Within r²SCAN, chalcopyrite magnesium silicon phosphide (at 1.5 GPa) is found to have a lowest optical phonon frequency at Γ (imaginary shown as negative) of 129.9 cm⁻¹, a κl,avg (300 K) of 26.33 W/(m·K), a κL (⊥ c, 300 K) of 26.57 W/(m·K), a κL along the c axis at room temperature of 25.84 W/(m·K) and a directionally averaged lattice thermal conductivity at room temperature without isotope scattering of 26.98 W/(m·K).